With LDA, we obtain for an ultrathin sheet of BN (boron nitride) (P6̄m2) (1 ML) an ionization energy of 6.14 eV.
With PBE+D3(BJ), we obtain for the GaAl₂P₃(010) surface (Cc) (11.7-Å-thick slab) an ionization energy of 5.63 eV.
With PBE+D3(BJ), we obtain for a neutral H vacancy in a sheet of LiOH (24-atom cell) (remark: doubtful) an ionization energy of 5.41 eV.
With GGA-PBE, we obtain for the CuPt-ordered InAlP₂(112̄0) surface (R3m) (6.1-Å-thick slab) an ionization energy of 5.45 eV.
Calculations on the GaAlAsSb(112̄0) surface (R3m) (4.2-Å-thick slab) with HSE06@PBE yield an ionization energy of 5.54 eV.
With LDA, we obtain for the (010) surface of Sr3Ca2O5 (C2/m) (3.5 Å film) an ionization energy of 3.73 eV.
Calculations on an ultrathin sheet of O1-nickel(IV) oxide (1 ML) with LDA yield an ionization energy of 8.41 eV.
With HSE, we obtain for the wurtzite zinc telluride(112̄0) surface (6.5-Å-thick slab) an ionization energy of 6.02 eV. When ZnTe (F-43m) is measured, the ionisation energy is 5.79 eV.